[r2SCAN] AgCd in Pm-3m, +2.25% biaxial strain in the (001) plane (remark: without LO-TO splitting): top zone-centre optical mode = 133 1/cm
[PBEsol] In2MgSe2Te2 in C2, No. 5 (remark: without LO-TO splitting): top zone-centre optical mode = 263 1/cm
[PET-OMat-S (machine-learned potential)] YRu2Hg3 in P6/mmm (remark: without LO-TO splitting): top zone-centre optical mode = 218 1/cm
[SevenNet-l3i5 (machine-learned potential)] Mn2O3 in R-3, No. 148, -3% biaxial strain in the (0001) plane, other dimensions held (remark: doubtful; without LO-TO splitting): top zone-centre optical mode = 634 1/cm